First-principles data

When tetragonal C$_2$Ge$_2$HfSi$_3$ (P$\bar{4}$m2) is calculated with DFT (r2SCAN), the electronic density of states near the Fermi level (within about 0.2 eV) is 0.289 states/eV per atom.

When Rh2Pt3Cu2 (R3m) (on the lattice of Co2Pt3Cu2) is calculated with DFT (PBEsol) (remark: doubtful), the electronic density of states near the Fermi level (within about 0.2 eV) is 1.175 states/eV per atom.

When Ti2InN (P63/mmc) (+3% biaxial strain in the (0001) plane, other dimensions held) is calculated with DFT (LDA), the electronic density of states near the Fermi level (within about 0.2 eV) is 0.617 states/eV per atom.

We ran rMS-RPBEl on Zr2Ta3Cr (R-3m) (+2.4% uniaxial strain along [1-100]) and found that its electronic density of states near the Fermi level (within about 0.2 eV) is 1.382 states/eV per atom, its total energy per atom referenced to zero strain is 4.450 meV per atom and its uniaxial tensile stress (negative in compression) is 3.444 GPa.

We ran hybrid DFT (HSE06) on tetragonal AgHfPd (I4mm) ([110] axis strained by +1%, remaining dimensions unchanged) and found that its electronic density of states near the Fermi level (within about 0.2 eV) is 0.259 states/eV per atom and its average band velocity magnitude at E$_F$ is 7.278 10⁵ m/s.

We ran DFT (PBEsol) on hexagonal Hf$_6$Sb$_2$V (P$\bar{6}$2m) (+5.4% [1$\bar{1}$00]/[0001] shear strain) and found that its electronic density of states near the Fermi level (within about 0.2 eV) is 0.765 states/eV per atom, its total energy per atom referenced to zero strain is 15.66 meV per atom and its τ is 4.491 GPa.

When Pt5Ag3 (Amm2) is calculated with r2SCAN+D3(BJ)-ATM, the electronic density of states near the Fermi level (within about 0.2 eV) is 0.756 states/eV per atom.

We ran hybrid DFT (HSE06) on In3S4 (Cmmm) (-3% uniaxial strain along [010], other dimensions held) and found that its electronic density of states near the Fermi level (within about 0.2 eV) is 0.117 states/eV per atom.